Computed values

binary-encounter-Bethe (BEB) theory on Hartree-Fock orbitals with an ωB97M-V threshold gives gaseous BCl(NEt2) (name: chloro(diethylamido)boron) (remark: not checked against measurements) a total ionization cross section at an incident electron energy of 8 eV of 0.0578 Å², a total ionization cross section at an incident electron energy of 10 eV of 0.343 Å², a total ionization cross section at an incident electron energy of 12 eV of 0.752 Å², a total ionization cross section at an incident electron energy of 15 eV of 2.03 Å², a total ionization cross section at an incident electron energy of 20 eV of 5.73 Å² and a total ionization cross section at an incident electron energy of 30 eV of 11.4 Å².

r2SCAN on r2SCAN+rVV10 geometries predicts that a C atom (in CH3In; bonded to 3 H and In) of reacted InMe3 (split into CH3In (on Ge) and 2 × CH3 (on Si)) on Si0.5Ge0.5(100)-(2×1), with one H on each dimer atom (coverage 0.82 per nm²) (remark: one random arrangement of the alloy; other products may be lower) has a Bader charge on C in the ground state of -0.36 e, a Q_Bader of C (final state, incl. core-hole charge) of -1.19 e and a gain in QTAIM electron population of the adsorbate due to the core hole (exaggerates the charge transfer) of 0.52.

transition-state theory on rev-vdW-DF2//r2SCAN+rVV10 predicts that the reaction Ru(EtCp)2 → C14H17Ru* + H* (by C-H scission; Ru(EtCp)2 = bis(ethylcyclopentadienyl)ruthenium) at a full inhibitor layer of 2,2,6,6-tetramethyl-3,5-heptanedione (enol) (bound by Hthd → C11H19O2* + ½ H2; 1.9 per nm²) on clean Ru(0001) (supercell area 1.57 nm², p_gas = 10 Pa) (remark: not checked against measurements; an unconfirmed saddle; with estimated vibrations) has an Arrhenius activation energy of the reaction from the adsorbed state at 250 °C of 1.51 eV, a base-10 logarithm of the unimolecular rate constant from the adsorbed state in s⁻¹ at 250 °C of -1.7, a log10(k_rev/s⁻¹) at 250 °C of 13.0 and a decadic logarithm of the reaction probability per incident molecule at 250 °C of -16.0.

r2SCAN+rVV10 gives an isolated Ca adatom on free-standing graphene containing a Stone-Wales defect (as adsorbed) a net Bader charge of Ca of 1.44 e, a Hirshfeld magnetic moment of Ca of 0.00 μ_B, a net spin moment of 0 μ_B and a nearest-neighbor Ca–C distance of 2.33 Å.

r2SCAN predicts that a tin substitutional on gallium (Sn(Ga)) in IGZO (#10) (row-ordered Ga/Zn, charge state +1) (remark: such values missed their lab check) has an initial-state O 1s core-level binding energy shift relative to the pristine crystal, averaged over 2 atoms at 2.0 Å from the defect center (lower value of 2 inequivalent site types at that distance) of 0.76 eV, an initial-state ΔEB(O 1s) w.r.t. perfect crystal (avg. of 2 atoms at r = 2.0 Å from defect center, higher-valued of 2 site types at this r) of 0.80 eV and an initial-state O 1s BE shift vs. pristine bulk (one atom, 2.1 Å from defect center) of 1.01 eV.

optB88-vdW//rev-vdW-DF2 gives the reaction Co(PF3)* → Co* + PF3* on Co/Si-terminated CoSi(100) precovered with 15.4 Si per nm² (simulation cell of 1.17 nm² in the surface plane) (remark: this method puts whole depositions too far uphill; the surface itself rearranges; the layer rearranges into a higher form than its reference, and a lower one may exist) a reaction energy relative to isolated adsorbed species, without coadsorbate interactions of 0.61 eV.

r2SCAN+SOC predicts that Td-niobium iridium tetratelluride (r2SCAN-optimized geometry with lattice parameters a < b < c) (remark: without dispersion, so weakly bound layers or chains may lie too far apart; its Fermi surface is small, so slight doping could change this greatly) has a ballistic conductance per unit area across the (001) plane of 0.0266 ×10¹⁵ S/m², a ballistic conductance per unit area across the (100) plane of 0.0602 ×10¹⁵ S/m², a ballistic conductance per unit area across the (010) plane of 0.0158 ×10¹⁵ S/m², a ballistic conductance per unit area across the (110) plane of 0.0578 ×10¹⁵ S/m², a ballistic conductance per unit area across the (101) plane of 0.0590 ×10¹⁵ S/m² and a ballistic conductance per unit area across the (011) plane of 0.0228 ×10¹⁵ S/m².

rev-vdW-DF2 predicts that an ordered monolayer of the phosphonic acid C18H39O3P (R-PO(OH)2 → RPO3H* + ½ H2, R = octadecyl) on clean Mo(110) (packing density 3.58 molecules/nm², 1 per supercell) (remark: this kind of calculation missed its lab check) has a coating thickness t (highest atom of the surface before coating to highest atom of the monolayer, H ignored) of 18.2 Å.

transition-state theory on r2SCAN+rVV10 predicts that the reaction O-H* + Hf(NMe2)4 → O-Hf(NMe2)3* + HNMe2 (with further changes of bonds; Hf(NMe2)4 = tetrakis(dimethylamido)hafnium) on TiN(111) covered by a complete O layer continuing the N sublattice, with H on one third of the O atoms (supercell area 0.93 nm², p_gas = 10 Pa) (remark: this method missed its lab check on sticking probabilities; a lower, reacted state exists; an upper limit; no saddle was found) has a decadic logarithm of the reaction probability per incident molecule at 250 °C of 0.0.

RPA+rSE@PBEsol//r2SCAN+rVV10 predicts that SiH4 adsorbed on non-crystalline SiO2 after drying, with strained, exposed Si atoms and 1.4 free OH per square nanometre (non-dissociative adsorption, θ = 0.69 nm⁻²) (remark: not checked against measurements; one small patch, and a learned potential made the glass; the surface is metastable, as it has a lower form; at best metastable, as a reacted form is lower in r2SCAN+rVV10) has an energy of adsorption, negative when adsorption is favorable of -0.26 eV.

HSE06 predicts that a Ge dangling bond with three Ge back-bonds in the near-interface region of Ge(001) covered by HfO2 (0.6 Å into the germanium from its lower (001) interface with HfO2 (interface 2)) (remark: one site in one model; this method failed its lab check on Si and SiC) has an effective Hubbard correlation energy U of the defect at charge 0 of 0.25 eV.

dielectric-dependent range-separated hybrid r2SCAN predicts that Co_Mo defect in a free-standing 2H-MoTe2 monolayer (remark: the defect holds the carrier little better than the perfect sheet does; such values missed their lab check) has a (-2/-1) CTL above the VBM of 1.89 eV, a (-2/-1) CTL below the CBM of 0.01 eV and an absolute (-1/-2) transition level (vacuum level = 0) of -3.51 eV.